formula; space group; system; method; remark; result
W₃V₂Hf₂; R3̄m, #166; fixed Ti₂V₂W₃ cell; r2SCAN+D3(BJ); -; average DOS within approximately ±0.2 eV of the Fermi level 1.038 states/eV per atom
Nb₂CaO₆; C2/m, #12; -; HSE06 hybrid DFT; -; "v_t (polycrystal) 3.495 km s⁻¹; Debye temperature from elastic constants 483.7 K"
ordered W₀.₂Mo₀.₈C; P6̄m2, #187; -; DFT (PBEsol); -; computed E_g 0.00 eV
P₂Se; P2₁/m, #11; -0.75% (001) biaxial strain; DFT-LDA; without LO-TO splitting; highest-frequency Γ mode without LO–TO splitting 458 1/cm
SrInGa; P3m1; -; HSE06 hybrid DFT; doubtful: it relaxed to a cell whose proportions differ from the given one's by over 8%; Debye temperature from elastic constants 243.9 K
ordered Hg₀.₅Zn₀.₅S₀.₅Se₀.₅; R3m, #160; -0.5% (0001) biaxial strain; HSE06 hybrid DFT; -; computed E_g 0.66 eV
ordered Ti₃Ge₀.₅Si₀.₅; P6̄m2, #187; -; PET-OMat-S (machine-learned potential); -; enthalpy of formation -0.44 eV/atom
Rh₃Sc; P6₃/mmc, #194; -; HSE06 hybrid DFT; without LO-TO splitting; highest-frequency Γ mode without LO–TO splitting 246 1/cm
TiK₂Cl₂I₄; C2/m, #12; -; DFT (PBEsol); doubtful; average electron effective mass 1.16 m₀
AlCu₄Ti; Cmmm, #65; -; HSEsol; -; lowest optical phonon frequency at Γ (imaginary shown as negative) 43.58 1/cm
CdZn5S4Se2; P3m1; +2.25% shear strain between [11-20] and [1-100]; DD-RSH-CAM+SOC; -; computed E_g 2.16 eV
RbCl₂; I4/mmm, #139; -; r2SCAN+D3(BJ)-ATM+SOC; -; enthalpy of formation -1.60 eV/atom
SrCa3Pb2Sn2O12; P1; -; HSE06 hybrid DFT; doubtful; direction-averaged hole mass m_h (harmonic mean) 1.082 m₀
AuAgSrBaO₄; P1̄, #2; -; r2SCAN+D4; doubtful; direction-averaged hole mass m_h (harmonic mean) 1.571 m₀
Ta2SiGe; Cmmm; -; r2SCAN meta-GGA; -; enthalpy of formation -0.14 eV/atom
MgYRhCu; F-43m; -; r2SCAN meta-GGA; -; room-temperature resistivity 27.1 μΩ-cm